compound  space group  functional  result  experiment
MgV2O5  Cmcm, orthorhombic  r²SCAN+U  heat of formation -2.63 eV atom⁻¹  -
BaHgGeSe4  I-4, tetragonal  PBE  mass per unit volume 5.54 g cm⁻³; energy above the convex hull of competing phases 11 meV/atom; cohesive energy of the solid 3.14 eV atom⁻¹  BaHgGeSe4 (orthorhombic, Ama2): density = 5.812 g/cm³ (153 K, calculated from lattice parameters, X-ray)
Mn4Si  Cmcm, orthorhombic  r2SCAN  cell volume per atom 12.2 Å^3/atom  -
TlCuF6  R-3, rhombohedral  r2SCAN  largest atom-resolved magnetic moment 1.21 μB; net magnetization 0.00 T; energy of the lowest non-ferromagnetic order relative to the ferromagnetic state -6 meV per magnetic atom  -